Task: estimate the HSE06 hybrid DFT result for the oxygen monovacancy in the near-interface region of nitrogen-incorporated SiO2 on the 4H-SiC polar faces (C-face 4H-SiC(000-1) with nitrided SiO2, site bonded to 2 Si in the amorphous SiO2, 2.3 Å from interface 2) (remark: one site in one model; a metastable level; not converged with the cell's size; this method missed its lab check).
Answer: E_t − E_v (+2/+1), 4H-SiC 1.47 eV, +2/+1 ionization level below the CBM of 4H-SiC 1.66 eV, ε(+2/+1) − E_VBM, a-SiO2 3.76 eV and conduction band minimum of amorphous SiO2 minus the (+2/+1) charge transition level 3.71 eV